Calculated properties

compound; symmetry; case; method; remark; result
ZB gallium monoarsenide; -; Mg(Ga)–V(As) center, charge +1, spin 1/2, about C3v symmetry, nucleus: Ga with 3 As at 2.42 to 2.43 Å, with the most spin, mean of 3 alike; PBEsol on HSE06 geometries; "this charge is never the stable one; not fully relaxed"; net spin on the atom (in its Voronoi cell) 0.168 electrons
amorphous In-Ga-Zn oxide (In:Ga:Zn = 2:3:1); -; "O atom (neighbours Ga at 1.92 Å (which has 4 O), Ga at 1.93 Å (4 O), Zn at 2.22 Å (4 O), Zn at 2.25 Å (4 O); 1.72 Å from the defect) at an O vacancy (charge +2; the missing O was bonded to 2 Ga and 1 Zn; nearest metals Ga at 2.0 Å, Zn at 2.1 Å, Zn at 2.7 Å, Ga at 3.2 Å and Ga at 3.2 Å)"; r2SCAN meta-GGA; "such values missed their lab check; a learned potential made the glass; includes a lasting rearrangement of the glass"; "quadrupole coupling C_Q of ¹⁷O 3.13 MHz; field-gradient asymmetry η 0.36"
CH₂-bridged OSG (SiCOH) with CH₂ at 25% of the bridging sites (modeled as Si₃₂C₁₆O₄₈H₃₂); -; reaction Si-O + H2S → Si-SH + H-O of one molecule with one Si-O bond, at one 1.64 Å bond picked for a low transition state, with the attacked Si bonded to 3 O and 1 C, and the leaving O to 2 Si at an angle of 135° to the bond; r2SCAN+rVV10; the glass is a bond-switching model; "zero-point correction to the energy of the molecule beside the bond before it reacts (relative to the free gas and the empty glass) 0.06 eV; zero-point correction to the reaction energy (from the free gas and the empty glass) 0.13 eV"
glassy InGaZnO₄; -; "In atom (neighbours O at 2.09, 2.15, 2.18, 2.20, 2.23 and 2.30 Å; nearest metal Ga at 3.01 Å; 2.77 Å from the defect) at interstitial H (charge +1; as a hydroxyl; nearest metals Ga at 2.5 Å, Ga at 2.5 Å, In at 2.8 Å, In at 2.8 Å and Ga at 3.2 Å)"; r2SCAN meta-GGA; "not checked against measurements; a learned potential made the glass; includes a lasting rearrangement of the glass; without the cell's charged background, about 0.2 eV higher per unit of positive charge; with the core hole its sign may differ"; "initial-state In 1s binding-energy shift (relative to its element's mean in the defect-free film) -0.24 eV; initial-state In 1s binding-energy shift (relative to the same atom without the defect) -0.48 eV"
sulfur adatom on palladium (111); -; -; transition-state theory on PBEsol; the same calculation in r2SCAN+rVV10 missed its lab check on barriers; "rate per path of hopping in the easiest direction (25 °C) 1.4e+06 s⁻¹; rate per path of hopping in the easiest direction (100 °C) 3e+07 s⁻¹; rate per path of hopping in the easiest direction (250 °C) 1e+09 s⁻¹; rate per path of hopping in the easiest direction (400 °C) 7.1e+09 s⁻¹"
gaseous HfI4; -; name: hafnium tetraiodide; binary-encounter-Bethe (BEB) theory on G0W0 levels//ωB97X-D3(BJ); not checked against measurements; "total electron-impact ionization cross section at 70 eV 25.6 Å²; total electron-impact ionization cross section at 100 eV 23.4 Å²; total electron-impact ionization cross section at 200 eV 16.9 Å²; total electron-impact ionization cross section at 500 eV 9.26 Å²; total electron-impact ionization cross section at 1000 eV 5.46 Å²"
gaseous YCl2(OMe); -; name: dichloro(methoxo)yttrium; G0W0@ωB97X-D3(BJ)//ωB97X-D3(BJ); not checked against measurements; "binding energy of occupied level 7 (counted from the highest, with levels of like energy grouped) 15.4 eV; binding energy of occupied level 8 (counted from the highest, with levels of like energy grouped) 15.8 eV; binding energy of occupied level 9 (counted from the highest, with levels of like energy grouped) 22.2 eV; binding energy of occupied level 10 (counted from the highest, with levels of like energy grouped) 23.6 eV; binding energy of occupied level 11 (counted from the highest, with levels of like energy grouped) 29.9 eV; binding energy of occupied level 12 (counted from the highest, with levels of like energy grouped) 33.6 eV"
amorphous In-Zn oxide (In:Zn = 1:3); -; Zn atom (bonded to 4 O at 1.89 to 2.05 Å), defect-free, quenched sample 7; r2SCAN meta-GGA; "such values missed their lab check; a learned potential made the glass"; "quadrupole coupling C_Q of ⁶⁷Zn -22.9 MHz; field-gradient asymmetry η 0.65"
SiH3SiHSiH3 adsorbed on Si-terminated NiSi2(111) precovered with 8.7 Cl per nm²; -; 1.15 nm² cell; r2SCAN+rVV10//rev-vdW-DF2; "the same calculation in rev-vdW-DF2 missed its lab check on clean surfaces; the surface itself rearranges"; "formation energy (against SiH4(g) and H2(g)) 0.82 eV; change in adsorption energy from the clean surface (positive if weaker) 1.71 eV"
amorphous SiO2 with 4.1 F per nm²; -; "N atom (bonded to C and Mo; one of 2 alike) of intact adsorbed Mo(NtBu)2(NMe2)2, coverage 0.69 per nm²"; PBEsol ΔSCF on r2SCAN+rVV10 geometries; "not checked against measurements; one small patch, and a learned potential made the glass; the surface is metastable, as it has a lower form"; core-level N 1s binding-energy shift (relative to N bonded to C and Mo in gaseous Mo(NtBu)2(NMe2)2) 1.02 eV
the aqueous cleavage of the Si-Ge bond of SiH(OH)2-GeH3 (a cluster model of SiGe) by F⁻ with NH4⁺; -; 3 further explicit waters, etchant at 1 mol/L, its parts already together, associative path; LC-ωPBE-D3(BJ)/SMD//B3LYP-D4; "this method missed its lab check; the change with temperature is unreliable; ωB97M-V's barriers for Ge and SiGe are far above those from measured etch rates"; log10 of the Eyring rate per bond in s⁻¹ (80 °C, 1 mol/L of preassociated etchant) 3.5
CH₃O* on Ru(0001) with C5H5 preadsorbed at 1.9 nm⁻²; -; 1.59 nm² cell; r2SCAN+rVV10//rev-vdW-DF2; "the same calculation in rev-vdW-DF2 missed its lab check on clean surfaces; the clean surface's cell may differ in width"; change in adsorption energy from the clean surface (positive if weaker) 0.12 eV
wurtzite aluminium nitride; -; Ga(Al)–Li(Al) center, charge -1, spin 1/2, about Cs symmetry, nucleus: Li with 4 N at 1.95 to 2.36 Å, part of the defect, 2.36 Å from the atom with the most spin; DD-PBE0 on HSE06 geometries; -; "isotropic ⁷Li hyperfine coupling a -7.17 MHz; axial ⁷Li hyperfine coupling b (A∥ = a + 2b) 2.60 MHz; quadrupole coupling eQVzz/h of ⁷Li -0.41 MHz; net spin on the atom (in its Voronoi cell) 0.018 electrons"
interstitial oxygen near the SiO₂/Si(110) heterointerface; -; 1.7 Å into the Si from interface 1, bonded to 2 Si at charge 0, bonded to 2 Si at charge -2; HSE06 hybrid DFT; "one site in one model; its rebonding leaves an atom further out short of a bond; the defect moves or rebonds away from this site; its depth differs with its charge; this method missed its lab check"; effective correlation energy U (charge -1) -2.97 eV
Si2N2O; Cmc21; C on N's site next to P on Si's site, charge +1, C1 symmetry; r2SCAN meta-GGA; -; "bond length P-O (at the defect) 1.561 Å; bond length C-P (at the defect) 1.730 Å; net spin moment 1 μB"
reaction of aqueous HCl with Ga(OH)₂(H₂O)-OIn(OH)₂(H₂O) (a model cluster for oxides of In, Ga, Zn or Sn, including IGZO and ITO) that breaks the Ga-O bond; -; 3 further explicit waters, etchant at 1 mol/L, its parts already together, a path on which the metal first binds the new group; ωB97M-V/C-PCM//B3LYP-D4; "this method missed its lab check; includes the metal's uptake of water; the metal may hold too few waters; forms with a further bridge, which can be much lower, were left out"; Gibbs energy of the product complex relative to the separated reactants (25 °C) -99.3 kJ/mol